* wurtzite GaN, As incorporated on the N sublattice next to Mn incorporated on the Ga sublattice, charge -1, spin 5/2, about C3v symmetry, nucleus: Ga with 4 N at 1.95 to 1.96 Å, 4.64 Å from the atom with the most spin: DD-PBE0 on HSE06 geometries (remark: the isotropic part lacks core polarization) gallium-69 contact hyperfine constant 19.4 MHz, axial hyperfine coupling constant b of ⁶⁹Ga (with A∥ = a + 2b) 0.99 MHz